Compound, Space group, System, Method, Remark, Result
scandium tin telluride Sc4SnTe4, C2/m, -, r2SCAN, -, bulk modulus 45 GPa
6H-perovskite LiBa3Ir2O9, -, -, r2SCAN, the magnetic order is undecided, magnetic moment 0.00 μ_B/atom
Zr4BN3, Pm-3m, dilute solid solution of antimony, r2SCAN, -, ΔH_sol(Sb) 4.58 eV; Sb dissolution enthalpy under solute-saturated conditions 6.21 eV; lattice volume change per dissolved antimony atom 26.5 Å³
aluminum chromium tantalum oxide Al7CrTa16O48, Fmmm, -, r2SCAN, -, maximum atomic magnetic moment μ_max 2.44 μB; volume magnetization μ0M 0.00 T; energy change from FM to the most stable non-FM ordering -68 meV per magnetic atom
ScMoGe, Pnma, -, r2SCAN, -, magnetic moment 0.00 μ_B/atom
CuIn15Sb8P8, C2, -, r2SCAN+rVV10, -, density ρ 5.38 g/cm3; formation energy ΔEcp relative to the most competing phases 61 meV per atom; cohesive energy 3.16 eV per atom; density of states at the Fermi level 0.23 per eV per atom
Mg6Ni16Si7, Fm-3m, -, r2SCAN, -, majority-minus-minority spin polarisation of the current 0.00 %; minimum plasma frequency over all directions 2.37 eV; largest principal plasma frequency 2.37 eV; ρλ 20.9 10⁻¹⁶ Ω m²; ρλ figure of merit along the optimum axis 20.9 10⁻¹⁶ Ω m²; worst-axis ρλ product 20.9 10⁻¹⁶ Ω m²
Sc15In32SbO72, P3, gap: HSE06, the Bethe-Salpeter equation (on r2SCAN's bands), -, S1 exciton binding energy (BSE) 0.303 eV
potassium chromium oxide K2Cr4O13, Pc, -, r2SCAN+U, -, E_form -1.75 eV per atom
BaAu3Bi3 intermetallic, P6_3/m, (12-31) slab, r2SCAN, perhaps lowered by a distortion, γ_surf 0.44 J/m2
SrGe2P2, P4_2mc, (100) slab, r2SCAN+rVV10, -, IP 2.63 eV
V5Mn4Os intermetallic, P4/mmm, spin polarization neglected, r2SCAN, -, bulk modulus 271 GPa